DFT results

[r2SCAN] BF3O3Zn3 in P63/m: volume per atom = 11 Å3/atom
[r2SCAN] K2NaTlSn2O6 in Cm: volume per atom = 15 Å3/atom
[r2SCAN+U+rVV10] CaNi7O14 in P-3: volume per atom = 12 Å3/atom
[r2SCAN] O9Pr2Ti3 in Imma: volume per atom = 12 Å3/atom